Calculated properties

With ωB97M-V/C-PCM//B3LYP-D4 with no outer waters, we obtain for the formation of [Zn(C3H2O4)2(H2O)]²⁻ from [Zn(C3H2O4)(H2O)4] and C3H2O4²⁻ with release of 3 H2O in aqueous solution (ligand, in any protonation state: malonate) (remark: the same calculation in ωB97M-V/SMD missed its lab check) a binding constant expressed as log10 K at 25 °C of 15.6.